Simulation summary

Q: What does DFT (PBE) give for a FeNiSi2(100) slab (space group P2_1, monoclinic) (8.9 Å slab) (remark: doubtful)?
A: The mean distance to the nearest neighbour is 2.324 Å, the distance between the film's outermost nuclei is 7.301 Å and the shortest distance between two atoms is 2.288 Å.

Q: What does DFT (PBE) give for a CoAg(11-20) slab (space group R-3m, rhombohedral) (5.4 Å slab)?
A: The mean distance to the nearest neighbour is 2.464 Å, the distance between the film's outermost nuclei is 4.327 Å and the shortest distance between two atoms is 2.281 Å.

Q: What does DFT (PBEsol) give for a NbP(110) slab (space group I4_1md, tetragonal) (5.9 Å slab)?
A: The mean distance to the nearest neighbour is 2.451 Å, the distance between the film's outermost nuclei is 4.763 Å and the shortest distance between two atoms is 2.363 Å.

Task: estimate the DFT (PBEsol) result for the (11-20) surface of CsLuS2 (space group P63/mmc) (5.9 Å film).
Answer: mean distance to the nearest neighbour 2.758 Å, distance between the film's outermost nuclei 5.148 Å and shortest distance between two atoms 2.512 Å

Task: estimate the DFT (PBE) result for the (100) surface of La4BiSb (space group I4mm) (9.4 Å film).
Answer: mean distance to the nearest neighbour 3.290 Å, distance between the film's outermost nuclei 7.598 Å and shortest distance between two atoms 3.217 Å

Task: estimate the DFT (r2SCAN) result for a ZrNbC2(11-20) slab (space group R-3m, rhombohedral) (8.0 Å slab).
Answer: mean distance to the nearest neighbour 2.173 Å, distance between the film's outermost nuclei 6.366 Å and shortest distance between two atoms 2.072 Å

Task: estimate the DFT (PBE) result for a ZrTiN(010) slab (space group Cmmm, orthorhombic) (7.7 Å slab).
Answer: mean distance to the nearest neighbour 2.139 Å, distance between the film's outermost nuclei 6.645 Å and shortest distance between two atoms 2.100 Å

Q: What does DFT (PBE) give for a NiAs-type SnCu(10-10) slab (3.6 Å slab)?
A: The mean distance to the nearest neighbour is 2.576 Å, the distance between the film's outermost nuclei is 1.830 Å and the shortest distance between two atoms is 2.536 Å.

Task: estimate the PBE+D3(BJ) result for an isolated sheet of Bi2Te3 (space group R-3m, rhombohedral) (3-layer-thick film).
Answer: mean distance to the nearest neighbour 3.100 Å, height between the outermost atoms 27.82 Å and mean spacing of the layers 10.14 Å

Task: estimate the PBE+D3(BJ) result for an isolated sheet of TiTaS2Te2 (space group C2/m, monoclinic) (1L).
Answer: mean distance to the nearest neighbour 2.551 Å, height between the outermost atoms 3.821 Å, lattice constant a 3.457 Å and lattice constant b 6.060 Å

Q: What does DFT (r2SCAN) give for a Ru3Pt(100) slab (space group Imm2, orthorhombic) (8.1 Å slab)?
A: The mean distance to the nearest neighbour is 2.576 Å, the distance between the film's outermost nuclei is 6.891 Å and the shortest distance between two atoms is 2.536 Å.

Q: What does DFT (PBEsol) give for the (001) surface of Ti2WSi6 (space group C222) (6.5 Å film)?
A: The mean distance to the nearest neighbour is 2.561 Å, the distance between the film's outermost nuclei is 4.363 Å and the shortest distance between two atoms is 2.557 Å.

Task: estimate the DFT (PBEsol) result for a 4H-Ag(0001) slab (space group P6_3/mmc, hexagonal) (16.4 Å slab).
Answer: mean distance to the nearest neighbour 2.855 Å, distance between the film's outermost nuclei 13.97 Å and shortest distance between two atoms 2.852 Å

Q: What does PBE+D3(BJ) give for a sheet of TiSnSe4 (space group C2/m) (3 layers)?
A: The mean distance to the nearest neighbour is 2.592 Å, the height between the outermost atoms is 15.18 Å and the mean spacing of the layers is 5.987 Å.

Q: What does DFT (PBE) give for a NbVC(11-20) slab (space group P3m1, trigonal) (4.5 Å slab)?
A: The mean distance to the nearest neighbour is 2.024 Å, the distance between the film's outermost nuclei is 2.984 Å and the shortest distance between two atoms is 1.972 Å.

Task: estimate the DFT (PBEsol) result for the (11-20) surface of LaNi2Si (space group R-3m) (4.0 Å film).
Answer: mean distance to the nearest neighbour 2.406 Å, distance between the film's outermost nuclei 1.978 Å and shortest distance between two atoms 2.240 Å

Task: estimate the DFT (LDA) result for a GeS2(0001) slab (space group P3_221, trigonal) (9.2 Å slab).
Answer: mean distance to the nearest neighbour 2.167 Å, distance between the film's outermost nuclei 8.349 Å and shortest distance between two atoms 2.055 Å

Task: estimate the DFT (PBE) result for a L11 PtCu(10-10) slab (space group R-3m, rhombohedral) (5.5 Å slab).
Answer: mean distance to the nearest neighbour 2.594 Å, distance between the film's outermost nuclei 4.582 Å and shortest distance between two atoms 2.556 Å

Task: estimate the DFT (PBEsol) result for a (100) film of RuO2 (about 9 Å thick, with Se for the outermost O).
Answer: mean distance to the nearest neighbour 1.998 Å, height between the outermost atoms 10.37 Å and distance from a replaced site to the nearest atom of the rest of the film 2.405 Å

Q: What does DFT (LDA) give for the (10-10) surface of WN (space group P63mc) (7.5 Å film)?
A: The mean distance to the nearest neighbour is 1.955 Å, the distance between the film's outermost nuclei is 5.854 Å and the shortest distance between two atoms is 1.901 Å.

Q: What does DFT (PBE) give for the (10-10) surface of Na2LiF3 (space group P-3m1) (8.2 Å film)?
A: The mean distance to the nearest neighbour is 2.039 Å, the distance between the film's outermost nuclei is 7.397 Å and the shortest distance between two atoms is 1.820 Å.

Q: What does DFT (PBE) give for a L12 AlCu3(111) slab (space group Pm-3m, cubic) (8.5 Å slab)?
A: The mean distance to the nearest neighbour is 2.588 Å, the distance between the film's outermost nuclei is 6.569 Å and the shortest distance between two atoms is 2.582 Å.

Q: What does DFT (PBE) give for a Fe3Co(010) slab (space group Cmmm, orthorhombic) (8.1 Å slab)?
A: The mean distance to the nearest neighbour is 2.435 Å, the distance between the film's outermost nuclei is 6.111 Å and the shortest distance between two atoms is 2.380 Å.

Q: What does DFT (PBEsol) give for a body-centered cubic Au(110) slab (11.5 Å slab)?
A: The mean distance to the nearest neighbour is 2.799 Å, the distance between the film's outermost nuclei is 9.139 Å and the shortest distance between two atoms is 2.794 Å.